DFT results

Mg2NSc6 (Fm-3m, No. 225), (111)-oriented surface, thickness t = 15.7 Å; HISS (remark: doubtful: it includes the strain energy of another functional's geometry); surface energy per unit area: 1.26 J m⁻²
HfMo6Ti7 (Pm, No. 6); PET-MAD-S 1.6 (machine-learned potential); atomic volume: 16.4 Å³ per atom
Ga2Ni4Sr (I4/mcm, No. 140), (101)-oriented surface, thickness t = 10.5 Å; GGA-PBEsol; E_vac − EF: 3.52 eV
Ca2Ge4Pd3Rh (P-4m2, No. 115), point defect Vac(Rh)^{0}, 40-atom simulation cell; OFR2; D(E) averaged from about 0.4 eV below to about 0.4 eV above EF: 0.466 states/eV per atom
S3Sb2, point defect Vac(Sb)^{0} (3-fold site) in a sheet, 30-atom simulation cell; r2SCAN+rVV10 (remark: doubtful); electron affinity χ: 5.28 eV
Co2MgV (P4/mmm, No. 123), (110)-oriented surface, thickness t = 4.0 Å; r²SCAN (remark: doubtful); D(E) averaged from about 0.2 eV below to about 0.2 eV above EF: 0.630 states/eV per atom; near-EF spin polarization: 7.81 %; maximum site-projected spin moment: 1.435 μB
Co2Ge2La2N (C2/m, No. 12), (010)-oriented surface, thickness t = 9.8 Å; HSE; D(E) averaged from about 0.2 eV below to about 0.2 eV above EF: 0.552 states/eV per atom
BiLaY (I4/mmm, No. 139), point defect Sr(La), site fraction 1/10; HSE; substitution energy E_sub: 0.69 eV
HfS2Te2Zr (C2/m, No. 12), two-dimensional (2D) nanosheet, 2L; r2SCAN+D3(BJ); nearest-neighbor distance averaged over all atoms: 2.655 Å; thickness between the outermost atoms: 10.40 Å; average spacing between adjacent layers: 6.638 Å
Ge3Sc (P63/mmc, No. 194); LAK (remark: doubtful: it includes the strain energy of another functional's geometry); enthalpy of formation: -0.06 eV per atom
HfNAt (Pmmn); PET-MAD-S 1.6+D3(BJ) (machine-learned potential); lowest ω_opt(Γ) (< 0 if imaginary): 30.64 1/cm
GeLaTa, film with its surfaces parallel to the (100) planes, film thickness ~8 Å, plane indexed on the ordered lattice; TM; E_vac − EF: 3.35 eV